Calculated properties

* wurtzite AlN co-doped with Mg (8.33% of cation sites) and Ti (8.33% of cation sites), stress-free, one quasi-random Al40Mg4Ti4N48 cell: LDA (remark: the same calculation in r2SCAN+rVV10 missed its lab check) ordinary component of the high-frequency dielectric tensor, E ⊥ c 4.91, out-of-plane optical dielectric constant (parallel to c) 5.29
* clean Cu(100) surface, inhibitor layer of (dimethylamino)trimethylsilane (bound by SiMe3(NMe2) → SiC5H14N* + ½ H2), 1.01 nm² cell: rev-vdW-DF2//r2SCAN+rVV10 (remark: r2SCAN+rVV10 missed its lab check on layers' densities and losses; the full layer is unfavourable at 200 °C and 100 Pa) saturation coverage θ_sat (filled until no sites remain or further molecules gain over 0.5 eV less than the first) 2.0 molecules per nm²
* 22° (-1 0 -5)/(1 0 2) asymmetric grain boundary in C54-TiSi2, with a the shortest axis and c the longest: r2SCAN radius of the largest empty sphere, measured to the nearest nucleus 2.14 Å
* gas-phase reaction MoOF4 + cyclo[CH2SiH2CH2SiH2] → MoO(CH2SiH2CH2SiH2F)F3, second reactant: a molecular model of a carbosilane ring of two Si; surface modeled: a low-k organosilicate: ωB97X-D3(BJ) r_Mo–F (broken bond, product geometry) 4.26 Å, Mayer bond order (MBO) of the cleaved Mo–F bond in the product 0.00, Mo-C distance in the product (new bond) 2.09 Å, Mayer bond order of the product's new molybdenum–carbon bond 1.06, Si-F distance in the product (new bond) 1.61 Å, Mayer bond order of the product's new silicon–fluorine bond 1.03
* the gas-phase protolysis SiH2Cl2 + CH3CH(CH3)OH → SiHCl2OCH(CH3)2 + H2: transition-state theory with Eckart tunneling on PW6B95-D3(BJ)//ωB97X-D3(BJ) (remark: the same calculation in ωB97M-V missed its lab check on rates) decadic logarithm of the reaction rate constant in cm³ per molecule per second at 100 °C in the high-pressure limit -29.2, decadic logarithm of the reaction rate constant in cm³ per molecule per second at 200 °C in the high-pressure limit -26.4, decadic logarithm of the reaction rate constant in cm³ per molecule per second at 300 °C in the high-pressure limit -24.5, decadic logarithm of the reaction rate constant in cm³ per molecule per second at 400 °C in the high-pressure limit -23.1
* Mo(110) with its terrace covered by 0.9 Br per nm², etch step *MoBr + *Br → MoBr2(g) (the Mo is an adatom, and takes Br from the terrace), 1.12 nm² cell: rev-vdW-DF2//r2SCAN+rVV10 (remark: not checked against measurements; the initial surface has a lower form) energy change to the adsorbed product in its lowest-energy binding mode found 0.04 eV
* Mo/Rh(111) (single adatom, B step, triangular microfacet): transition-state theory on PBEsol (remark: the same calculation in r2SCAN+rVV10 missed its lab check on barriers; the adatom is metastable, as it's lower once it enters or rearranges the surface) single-path hop rate of a step-attached adatom along the step foot at 25 °C 680 s⁻¹, single-path hop rate of a step-attached adatom along the step foot at 100 °C 52000 s⁻¹, single-path hop rate of a step-attached adatom along the step foot at 250 °C 7.3e+06 s⁻¹, single-path hop rate of a step-attached adatom along the step foot at 400 °C 1.1e+08 s⁻¹
* gas-phase reaction SnH3(SMe) → SnH2 + MeSH: PBE0-D3(BJ) imaginary frequency of the transition state (absolute value) 1037 cm⁻¹, breaking Sn-H bond length in the transition state 1.779 Å, breaking Sn-S bond length in the transition state 2.618 Å, TS S-H bond distance (bond being made) 1.850 Å
* a-In-Zn-O (cation ratio In:Zn = 1:1), O atom (bonded to 1 In and 3 Zn; 3.94 Å from the defect) at an O vacancy holding two H (charge 0; as two H on metals; the missing O was bonded to 4 In; nearest metals In at 2.1 Å, In at 2.2 Å, In at 2.2 Å, In at 2.3 Å and Zn at 3.5 Å): r2SCAN (remark: not checked against measurements; a learned potential made the glass; with the core hole its sign may differ) initial-state O 1s core-level binding energy shift relative to the O average in the defect-free film 0.26 eV, initial-state oxygen 1s core-electron binding energy minus that of the same atom without the defect 0.03 eV
* ion-pair process e⁻ + AlCl2(OSiH3)(g) → AlCl2⁻(g) + SiH3O⁺(g, rearranged) + e⁻: ωB97M-V//ωB97X-D3(BJ) (remark: not checked against measurements) thermochemical threshold at 0 K 9.42 eV
* interstitial F at the metastable form of the coincidence interface of Al-terminated θ-CuAl2(001) with Ta-terminated WC-type TaN(0001), one solute atom per 1.08 nm², matched at 3:15 surface cells, rotated by 15°, TaN strained by 0.1% and -3.7%: PBEsol (remark: not checked against measurements; an idealized interface, with no sites tried inside the TaN; the clean interface may be only metastable) segregation energy for the energetically preferred site, interstitial solute in bulk CuAl2 as reference (negative = stable segregation) -0.77 eV
* a-Al2O3 with a surface OH coverage of 7.2 per nm², reaction [C5HF6O2]* + Mo(CO)6 → [C5HF6O2]Mo(CO)5* + CO at a full inhibitor layer of hexafluoroacetylacetone (enol) (bound by Hhfac + OH* → C5HO2F6* + H2O; 2.7 per nm²), 1.11 nm² cell: optB88-vdW//r2SCAN+rVV10 (remark: not checked against measurements; from a constrained structure, not a true saddle; one patch of a glass that a learned potential made; the slab has a lower form) transition-state energy relative to the separated reactants 1.23 eV, activation barrier from the adsorbed state 1.92 eV
* surface reaction CH3NC(CH2)O(ads) + O(ads) → CH3NC(CH)O(ads) + OH(ads) on Ru(10-11): r2SCAN+rVV10//rev-vdW-DF2 (remark: the same calculation in rev-vdW-DF2 missed its lab check) transition-state energy relative to the separately adsorbed reactants 1.50 eV
* the gas-phase dissociative electron attachment e⁻ + SnMe3(OH) → SnMe3 + OH⁻: PBE0-D3(BJ)//ωB97X-D3(BJ) (remark: not checked against measurements) thermochemical threshold at 0 K 2.36 eV
* Si–N bond cleavage by aqueous NH2O⁻ in the silicon nitride cluster model Si(NH2)3-NH2, 3 further explicit waters, etchant at 1 mol/L, associative path: B3LYP-D4/C-PCM (remark: this method missed its lab check; ωB97M-V's Si-N barriers are far below those from measured etch rates) free energy rise between the two structures that determine the ωB97M-V barrier (25 °C) 65.3 kJ mol⁻¹
* clean W(110) surface, reaction Ru(tmm)(CO)3 → C7H5O3Ru* + H* (by C-H scission; Ru(tmm)(CO)3 = tricarbonyl(trimethylenemethane)ruthenium) at a full inhibitor layer of butanal (bound by butanal → C4H7O* + ½ H2; 4.0 per nm²), less one molecule per cell,, 1.48 nm² cell: optB88-vdW//r2SCAN+rVV10 (remark: not checked against measurements; the inhibitors move aside, over an unknown barrier; the top may be a constrained point on the way into the layer) transition-state energy relative to the separated reactants 0.44 eV, change in transition-state energy due to the inhibitor (inhibited − uninhibited, most favorable site on each) 5.02 eV